Calculated properties

We ran DFT-PBE on Ti2NiH4 (I4/mmm) and found that its density is 5.03 g/cm³, its energy above competing phases is 76 meV/atom, its cohesive energy is 3.86 eV/atom and its states at Fermi level is 0.28 per eV per atom.